We ran r2SCAN+rVV10 on a surface Ti atom (bonded to 7 Si, and to Cl and Al of the adsorbate; 0.1 Å above the adsorbate-free surface's top heavy atom) beside reacted AlCl3 (inserted into a surface bond) on clean C54-TiSi₂(001) (0.64 nm⁻² coverage) (remark: the thin slab distorts; the surface is metastable, as it has a lower form; other products may be lower) and found that its smallest bonded Ti–Si distance is 2.58 Å, its longest Ti–Si bond is 2.82 Å, its length of the Ti-Cl bond to the adsorbed species is 2.46 Å and its length of the Ti-Al bond to the adsorbed species is 2.89 Å.